Crystal, Space group, Case, Method, Remark, Formation energy [eV]
TiTaAl4, Imma, "neutral Ti-on-Ta antisite, 24-atom cell, from the pure elements", DFT-PBE, doubtful: it includes the strain energy of another functional's geometry, -0.7
defect chalcopyrite cadmium gallium selenide, -, "neutral v_{Ga} (site 1 of 2), 35-atom simulation cell, with respect to the elemental phases", SevenNet-l3i5 (machine-learned potential), -, 2.9
Sr3CaSi8, R32, "neutral Si vacancy (site 1 of 2), 24-atom cell, from the pure elements", PET-OMat-S (machine-learned potential), -, 0.8
monoclinic Ti4ZrHfN6, C2/m, "neutral v_{Ti} (site 1 of 2), 24-atom simulation cell, with respect to the elemental phases", DFT-PBEsol, -, 3.8
monoclinic MoW2GeSi5, Cm, "neutral v_{Si} (next to 1 Ge, 1 Mo, 4 Si and 4 W), 27-atom simulation cell, with respect to the elemental phases", SevenNet-0 (machine-learned potential), -, 1.2
GeBi2Te4, -, "neutral Te_{Bi} in a sheet, +1% equibiaxial in-plane strain on a 28-atom cell, with the pure elements as reservoirs", PET-OMat-S (machine-learned potential), -, 1.1
cubic ordered Mg0.25Zn0.75Te, P-43m, "neutral H_{i}, 32-atom simulation cell, with respect to the elemental phases", MACE-MPA-0 (machine-learned potential), -, 1.2
Ta3WN4, P-6m2, "neutral Ta vacancy (site 1 of 2), 32-atom cell, from the pure elements", MS2, doubtful: it includes the strain energy of another functional's geometry, 1.7
orthorhombic ordered W0.5Mo0.5N, Pmm2, "neutral v_{N} (next to 4 Mo and 2 W), 32-atom simulation cell, with respect to the elemental phases", PET-MAD-S 1.6 (machine-learned potential), -, 0.9
cubic perovskite potassium magnesium fluoride, -, "neutral O_{i}, 40-atom simulation cell, with respect to the elemental phases", DFT-r2SCAN, doubtful: it includes the strain energy of another functional's geometry, 3.6
trigonal MoWS3Te, P3m1, "neutral v_{Te}, 24-atom simulation cell, with respect to the elemental phases", rev-vdW-DF2, -, 1.5
GeBiSbTe4, R3m, "neutral Te-on-Ge antisite, 28-atom cell, from the pure elements", DFT (LDA), -, 0.9
rhombohedral AlInPSb, R3m, "neutral Al_{In}, 28-atom simulation cell, with respect to the elemental phases", PET-OMAD-S (machine-learned potential), -, -0.5
rhombohedral BiFeO3, R3c, "neutral Bi vacancy, 30-atom cell, from the pure elements", DFT-PBE, -, 3.6
rhombohedral Al2GaInP4, R3m, "neutral Ga_{P} (next to 3 Al and 1 Ga), 32-atom simulation cell, with respect to the elemental phases", SevenNet-l3i5 (machine-learned potential), -, 2.2
trigonal NbYBe2Si2, P-3m1, "neutral B_{i}, +2% biaxial epitaxial strain on (0001) (ordered-phase indexing), 24-atom simulation cell, elemental phases as reference", PET-OMat-S (machine-learned potential), -, 1.5
trigonal Ge2SbGaTe5, P3m1, "neutral Ge_{Sb}, 36-atom simulation cell, with respect to the elemental phases", rVV10, -, 0.1
tetragonal Cu4O3, I41/amd, "neutral O_{i}, 28-atom host supercell, Cu-rich regime", DFT-r2SCAN, doubtful: it includes the strain energy of another functional's geometry, 1.2
rocksalt lead telluride, Fm-3m, "neutral Te_{Pb}, 32-atom host supercell, Te-rich regime", DFT-PBEsol, doubtful, 0.9
YGaSc4N6, P2/m, "neutral Sc vacancy (site 2 of 2), 24-atom cell, from the pure elements", DFT-PBEsol, doubtful: it includes the strain energy of another functional's geometry, 10.1
Al3PAs2, I-4m2, "neutral As-on-Al antisite (next to 4 As), 30-atom cell, from the pure elements", DFT-r2SCAN, -, 2.8
inverse Heusler RuMn2Si, -, "neutral Ru_{Mn} (next to 4 Mn and 4 Si), 32-atom simulation cell, with respect to the elemental phases", DFT-PBE, doubtful, -0.2
trigonal Al2BAs3, P3m1, "neutral v_{Al} (site 2 of 2), 24-atom simulation cell, with respect to the elemental phases", DFT-PBE, doubtful: it includes the strain energy of another functional's geometry, 2.5
rhombohedral GaAlIn2O6, R3, "neutral In_{Ga}, 40-atom simulation cell, with respect to the elemental phases", DFT-PBE, -, 0.7
trigonal MoSi2C3, P3m1, "neutral Si_{C} (next to 3 Mo and 1 Si), 24-atom simulation cell, with respect to the elemental phases", DFT-PBE, -, 1.6
rhombohedral ordered Ca0.5Sr0.5F2, R-3m, "neutral v_{F} (10-fold site), 24-atom simulation cell, with respect to the elemental phases", SevenNet-0+D3(BJ) (machine-learned potential), -, 6.5
orthorhombic MoW2Si6, Fmmm, "neutral Si_{W}, 27-atom simulation cell, with respect to the elemental phases", DFT-PBEsol, -, 4.5
MgGeN2, P3m1, "neutral Ge interstitial, under +1.6% of biaxial strain in the (0001) plane (on the ordered crystal's own axes), 36-atom cell, from the pure elements", DFT (LDA), doubtful: it includes the strain energy of another functional's geometry, 4.5
W5Ge3, P63/mcm, "neutral Ge vacancy, 32-atom cell, Ge-rich", PET-OMAD-S (machine-learned potential), -, 1.5
L10 iron platinum, P4/mmm, "neutral v_{Pt}, 32-atom host supercell, Pt-rich regime", MACE-MPA-0 (machine-learned potential), -, 2.2
MgCN2, R-3m, "neutral Mg vacancy, 32-atom cell, from the pure elements", MACE-MPA-0 (machine-learned potential), -, 5.6
orthorhombic Al6P5As, Pmm2, "neutral v_{P} (site 2 of 3), 24-atom simulation cell, with respect to the elemental phases", PET-OMat-S (machine-learned potential), -, 3.9